First-principles data

| Crystal | Case | Theory | Closest C(ads)–Ru(surf) contact [Å] | Closest O(ads)–Ru(surf) contact [Å] | d_C–H of the adsorbed species [Å] | d_C–O of the adsorbed species [Å] |
|---|---|---|---|---|---|---|
| HCHO adsorbed on the (0001) surface of ruthenium precovered with 1.3 dmbd per nm² | 1.59 nm² cell, dmbd: 2,3-dimethylbutadiene | rev-vdW-DF2 | 2.13 | 2.15 | 1.10 | 1.42 |